First-principles data

## cubic GaMgLi$_2$(331) (space group F-43m, #216)
DFT-PBEsol results
surface formation energy: 0.9 J/m²

## tetragonal Ta$_2$Gd$_2$O$_5$N$_2$(301) (space group I4$_1$22, #98)
DFT (r2SCAN) results
surface formation energy: 1.4 J/m²

## monoclinic zirconia(11-1)
DFT (r2SCAN) results
surface formation energy: 1.2 J/m²
experimental value: ZrO2 (monoclinic, P21/c): mean surface energy 1.9 J/m² (surface enthalpy, derived from experimental data)

## Nb3Mo2B12 (space group R-3m), (01-18) surface
DFT (r2SCAN) results
surface formation energy: 2.6 J/m²

## NaAgIn2S4 (space group Imma), (121) surface
DFT (r2SCAN) results
remark: perhaps lowered by a distortion
surface formation energy: 0.5 J/m²

## cubic PtFe$_3$(110) (space group Pm-3n, #223)
DFT (r2SCAN) results
surface formation energy: 2.3 J/m²

## ZnSc26N27 (space group Fm-3m), (100) surface
DFT (r2SCAN) results
surface formation energy: 1.3 J/m²

## LuB12 (space group Fm-3m), (311) surface
DFT (r2SCAN) results
surface formation energy: 2.9 J/m²

## orthorhombic OsThSb$_3$(100) (space group Pbcm, #57)
DFT (r2SCAN) results
surface formation energy: 1.0 J/m²

## monoclinic Nb$_2$Bi$_3$LaPbO$_{11}$Te(102) (space group C2/m, #12)
DFT (r2SCAN) results
surface formation energy: 0.7 J/m²

## BaSrV2O6 (space group P63/mmc), (11-22) surface
DFT (r2SCAN) results
surface formation energy: 0.9 J/m²

## hexagonal SnGaNaP$_2$(10-10) (space group P6$_3$mc, #186)
DFT (r2SCAN) results
surface formation energy: 0.8 J/m²

## hexagonal Ag$_3$Ba$_6$KTe$_{14}$(10-11) (space group P6$_3$/mcm, #193)
r2SCAN+rVV10 results
remark: may be polar
surface formation energy: 0.6 J/m²

## 2H-SiC (space group P63mc), (21-30) surface
DFT (r2SCAN) results
surface formation energy: 2.8 J/m²
experimental value: SiC (phase not stated): mean surface energy 2.8 J/m² (ceramic)

## tetragonal PtCoNaO$_4$(001) (space group P4$_1$22, #91), no spin
DFT (r2SCAN) results
remark: may be polar
surface formation energy: 1.5 J/m²

## monoclinic RuNaO$_2$(201) (space group C2/m, #12)
DFT (r2SCAN) results
surface formation energy: 1.2 J/m²

## tetragonal AgGaTe$_2$ (silver gallium telluride) (space group I-42d, #122), (102) face
r2SCAN+rVV10 results
surface formation energy: 0.4 J/m²

## Cs4HgCdSn2 (space group P42/m), (100) surface
r2SCAN+rVV10 results
surface formation energy: 0.3 J/m²

## AgIr3O8 (space group Immm), (100) surface
DFT (r2SCAN) results
surface formation energy: 0.9 J/m²

## cubic NaCs$_2$SbF$_6$(111) (space group Fm-3m, #225)
r2SCAN+rVV10 results
surface formation energy: 0.4 J/m²

## D024 ZrPt3 (space group P63/mmc), (10-11) surface
r2SCAN+rVV10 results
surface formation energy: 2.6 J/m²

## tetragonal AlBeMgAgTe$_4$(110) (space group I-4, #82)
DFT (r2SCAN) results
surface formation energy: 0.6 J/m²

## rhombohedral AgNbO$_3$ (silver niobate) (space group R3c, #161), (01-12) face
DFT (r2SCAN) results
surface formation energy: 0.9 J/m²

## rhombohedral CdMg$_2$Ag$_2$Se$_4$(10-14) (space group R-3m, #166)
r2SCAN+rVV10 results
surface formation energy: 0.6 J/m²

## Zr9S (space group Fddd), (010) surface
DFT (r2SCAN) results
surface formation energy: 1.5 J/m²

## tetragonal Al$_{11}$Mn$_{13}$Cu$_4$Te$_{32}$(001) (space group P-4, #81)
r2SCAN+rVV10 results
surface formation energy: 0.8 J/m²

## orthorhombic NO$_2$F (nitryl fluoride) (space group Cmcm, #63), (311) face
r2SCAN+rVV10 results
surface formation energy: 0.1 J/m²

## hexagonal RaPo(11-28) (space group P6$_3$/mmc, #194)
DFT (r2SCAN) results
surface formation energy: 0.4 J/m²

## monoclinic AlZnSiAsTe$_3$(010) (space group Cm, #8)
DFT (r2SCAN) results
surface formation energy: 0.5 J/m²

## rhombohedral In$_2$Nb$_2$CS$_2$(0001) (space group R-3m, #166)
r2SCAN+rVV10 results
surface formation energy: 0.4 J/m²

## orthorhombic Al$_3$IrHf$_2$(031) (space group Ama2, #40)
DFT (r2SCAN) results
surface formation energy: 2.1 J/m²

## BaNi2P8 (space group I4/mmm), (001) surface, no spin
DFT (r2SCAN) results
remark: perhaps lowered by a distortion
surface formation energy: 0.3 J/m²